{"formula": "free-standing Hf0.5Zr0.5O2 slab (parent phase: tetragonal P42/nmc, orientation: (112), cation layers: 8)", "case": "indices defined for lattice constants 3.6, 3.6, 5.2 Å, hafnium and zirconium occupying alternate planes, double-sided adsorption with 5 H2O per side in a 37 Å² cell", "xc": "r²SCAN+rVV10", "remark": "not checked against measurements; it may have no barrier to the lower form; some molecules are loosely bound and turn easily; sensitive to the arrangement of H; only metastable", "interlayer separation Δz between cation planes 7 and 8 (plane 1 on the higher-vacuum-level side) [Å]": 1.782}